Simulation summary

Task: estimate the GGA-PBEsol result for randomly distributed Si_Ta substitutional defects in TaC (tantalum carbide) in Fm-3m, #225 (12.0 defects per 100 lattice sites, i.e. 24% of the Ta sublattice).
Answer: density of states at the Fermi level 0.27 states/(eV atom)